First-principles data

| compound | system | theory | remark | result |
|---|---|---|---|---|
| O-site N dopant in amorphous InGaZnO (In/Ga/Zn = 1/4/1) | O site, first coordination shell in the undefected structure: 3 Ga at 1.83, 1.92, 2.15 Å | hybrid DFT (HSE06) | a learned potential made the glass; not checked against measurements, and a related check on crystals missed; one site in one model | incorporation energy of ½N2 into the O vacancy (initial charge 0, final charge -1, Fermi energy at the CBM, negative if exothermic) -0.51 eV; incorporation energy of ½N2 into the O vacancy (initial charge +2, final charge -1, Fermi energy at the CBM, negative if exothermic) -0.82 eV |
| α-cristobalite SiO2(101) with 4.9 F per nm² | etch step (*O)3SiF + FNO(g) → (*O)2SiF2 + *ONO (FNO breaking the Si-O back bond), 1.63 nm² cell | r2SCAN+rVV10 | charges from the smooth valence density | summed Bader partial charge of the atoms supplied by the gas (after reaction, before product desorption) -0.47 e |
| 2H-AlN | complex formed by Zn substituting for Al and a N vacancy, charge state 0 | DFT (r2SCAN) | such values missed their lab check | average initial-state N 1s core-level shift (CLS, binding-energy scale) from pristine bulk for 2 atoms in the shell 2.5 Å from the defect center, lower in value of the shell's 2 environments -0.32 eV; initial-state ΔEB(N 1s) w.r.t. perfect crystal (one atom at r = 2.5 Å from defect center, higher-valued of 2 site types at this r) -0.27 eV; ΔEB(N 1s) w.r.t. perfect bulk (initial-state approx., 1 atom, 2.9 Å from defect center) 0.14 eV; initial-state N 1s BE shift vs. the perfect crystal (avg. of 2 atoms, 3.2 Å from defect center) 0.19 eV; initial-state N 1s BE shift vs. the perfect crystal (avg. of 2 atoms, 3.6 Å from defect center) 0.29 eV; ΔEB(N 1s) w.r.t. perfect bulk (initial-state approx., 1 atom, 3.9 Å from defect center) 0.22 eV |
| reaction Ru(cyclo[C(CHCH3)CHCHCHCH])(EtCp)* → Ru(EtCp)* + cyclo[C(CHCH3)CHCHCHCH]* on Ru(0001) | - | rev-vdW-DF2 | - | Ru-C bond length in the transition state (breaking bond) 2.59 Å; ν_imag of the transition state (magnitude, slab frozen) 80 1/cm; net QTAIM charge on the adsorbate in the transition state -0.41 e; ZPE correction to the forward barrier -0.02 eV |
| 3C-SiC (F-43m) with P on 3.12% of the Si sites (1.5×10²¹ cm⁻³) | periodic array of neutral dopants, at the undoped r2SCAN lattice, no spin-orbit coupling | HSE06 on r2SCAN geometries | this method missed its lab check | calculated doping-induced band gap change between the host-like band edges -0.043 eV |
| Cu(111) (clean) | band of the symmetric Cu-N stretch of NH bonded to C and two Cu (one mode per cell) at the reacting site after the step aniline → NHPh* + H* (aniline dissociates at a bond to H), 0.9 nm² surface cell | DFT-PBEsol | the product may have lower forms | mean length of the bonds involved in the stretch 2.031 Å |
| Ruddlesden-Popper Sr4Ti3O10 supercell (2 f.u.) in which Sn replaces 1 of the Ti atoms | fully relaxed, space group C2/m | HSE06 on r2SCAN+rVV10 geometries | not checked against measurements | calculated band gap 3.49 eV |
| isolated system of one neutral rubidium atom and one neutral rhenium atom | lowest-lying state found, unrestricted orbitals | scalar-relativistic r2SCAN | - | expectation value of S² at a separation of 1.4 Å 2.01; expectation value of S² at a separation of 1.5 Å 2.01; expectation value of S² at a separation of 1.6 Å 1.01; expectation value of S² at a separation of 1.8 Å 1.01; expectation value of S² at a separation of 2 Å 2.19; expectation value of S² at a separation of 2.2 Å 6.07 |
| interstitial O near the interface of amorphous HfO2 on amorphous SiO2 | 0.7 Å into the amorphous SiO2 from interface 2, bonded to 1 Hf + 1 Si at charge 0, bonded to 2 Hf + 1 Si at charge -2 | DFT (r2SCAN) | one site in one model; the defect moves or rebonds away from this site; its depth differs with its charge; the same calculation in HSE06 missed its lab check | (0/-2) charge transition level above the VBM of amorphous HfO2 1.05 eV |
| aqueous-phase oxidation of SiH2(OH)-SiH3 (a model cluster for silicon) by HO2⁻ at the Si-Si bond | 3 additional explicit water molecules, 1 M etchant, stepwise oxidation | LC-ωPBE-D3(BJ)/SMD//B3LYP-D4 | this method missed its lab check | overall free-energy barrier ΔG‡ (25 °C, largest climb from the reactants or any earlier minimum) 51.7 kJ mol⁻¹; log10 k (Eyring, per bond, k in s⁻¹, 25 °C, 1 M etchant) 3.7 |
| surface step H2O* + Cl* → HCl* + OH* on the (110) face of molybdenum | - | harmonic transition-state theory on r2SCAN+rVV10//rev-vdW-DF2 | the same calculation in rev-vdW-DF2 missed its lab check on barriers; the saddle is mainly another motion than the bond's breaking | common logarithm of the rate constant of the forward reaction in s⁻¹ per site, at 200 °C and unit coverages -1.7; common logarithm of the rate constant of the forward reaction in s⁻¹ per site, at 300 °C and unit coverages 0.7; common logarithm of the rate constant of the forward reaction in s⁻¹ per site, at 400 °C and unit coverages 2.5; log10 of the reverse rate coefficient in s⁻¹ per surface site at 300 °C, for unit coverages of the reacting species 9.2 |
| Al on Mo's site in free-standing monolayer 2H-MoSe2 | - | r2SCAN+rVV10 | a lower bound, as the guest's own compounds aren't counted; not checked against measurements | defect formation energy in the neutral charge state, Mo-rich limit, bulk fcc Al as the Al reservoir 2.69 eV; defect formation energy in the neutral charge state, Se-rich limit, bulk fcc Al as the Al reservoir 0.64 eV |
| the intermediate in the aqueous cleavage of the Si-C bond of Si(OH)3-CH2SiH3 (a cluster model of SiC or SiCO) by HF2⁻ | 1 further explicit water, etchant at 1 mol/L, associative path; at this point: adduct | ωB97M-V/SMD//B3LYP-D4 | - | Wiberg bond index (WBI) for the Si-C bond to the departing group 0.73; IAO net charge q(Si) of the central atom 1.82 e; IAO charge on the leaving C -1.12 e; Wiberg bond index of the newly formed Si–F bond 0.40 |
| peroxide defect formed by hole self-trapping (charge state +2) in amorphous In-Ga-Zn-O (In:Ga:Zn = 3:2:1) | - | hybrid DFT (HSE06) | a learned potential made the glass; not checked against measurements, and a related check on crystals missed | SD of ε(+2/0) over sites at the valence band top 0.17 eV; σ[ε(+2/0) − Ev] across sites at the VBM 0.16 eV |
| 180° ferroelectric domain wall lying in the (10-10) plane of wurtzite LiI | zigzag IDB* | DFT-PBEsol | not checked against measurements | domain wall formation energy per unit area 22.7 mJ/m²; domain-wall migration barrier per unit area 56.7 mJ/m²; polarisation change across the domain wall 44.6 μC cm⁻² |
| non-crystalline In-Ga oxide of metal composition In:Ga = 1:1 | In atom (neighbours O at 2.06, 2.11, 2.15, 2.20, 2.23 and 2.43 Å; nearest metal In at 3.30 Å; 4.75 Å from the defect) at an O vacancy (charge +1; the missing O was bonded to 2 In and 1 Ga; nearest metals Ga at 1.7 Å, In at 1.9 Å, In at 2.7 Å, Ga at 3.1 Å and Ga at 3.3 Å) | DFT (r2SCAN) | not checked against measurements; a learned potential made the glass; this method's Ga and In couplings were 30 to 70% too small in two measured radicals; the isotropic part lacks core polarization; this form is never the stable one in HSE06 | ¹¹⁵In isotropic hyperfine coupling constant 43.3 MHz; A_min(¹¹⁵In) (hyperfine principal value of smallest magnitude) 42.3 MHz; intermediate-magnitude principal value of the ¹¹⁵In hyperfine tensor 42.3 MHz; principal value of A(¹¹⁵In) with the largest magnitude 45.3 MHz |